DFT results

r²SCAN predicts that SrRuIrSn2 in No. 129 has an average atomic basin volume of strontium from Bader analysis of 18.8 Å^3, an average atomic basin volume of ruthenium from Bader analysis of 22.6 Å^3, an average atomic basin volume of iridium from Bader analysis of 28.3 Å^3 and an average atomic basin volume of tin from Bader analysis of 21.2 Å^3.

r2SCAN+rVV10 predicts that Ba2SiSe3S in No. 11 has an elastic constant C44 of 21.7 GPa, an elastic constant C55 of 21.0 GPa, an elastic constant C66 of 6.9 GPa, an elastic constant C15 of -16.5 GPa, an elastic constant C25 of 2.3 GPa and an elastic constant C35 of -0.3 GPa.

r2SCAN+rVV10 gives ZnIn2SnSb4 in No. 121 a computed band gap of 0.1 eV.

r²SCAN gives ScPtCu in Cmcm a product of resistivity and electron mean free path along the least favourable axis of 27.9 ×10⁻¹⁶ Ω m².